alpha-TiNI (space group Pmmn) / r2SCAN+D3 / step in the vacuum level across a free layer 0.00 eV